First-principles data

When HfO2 + 6.25 at.% Sc (cation basis), orthorhombic Pbca, antipolar, with 1.56% of O sites empty to balance the dopant charge (in-plane lattice fixed to the polar phase's (111) plane at 0% biaxial strain, most stable orientation of this phase, one Hf30Sc2O63 special quasirandom structure) is calculated with r²SCAN (remark: not checked against measurements), the energy relative to the polar Pca21 film is -11.1 meV per formula unit.
We ran r2SCAN+rVV10 on yttrium-doped Hf0.5Zr0.5O2, monoclinic P21/c polymorph, 12.5% cation-site substitution, 3.12% of O sites vacant as compensation (in-plane lattice fixed to the polar phase's (111) plane at +2% biaxial strain, most stable orientation of this phase, one Hf14Zr14Y4O62 special quasirandom structure) (remark: not checked against measurements; the polar phase is strongly distorted) and found that its energy relative to the polar Pca21 film is 14.5 meV per formula unit.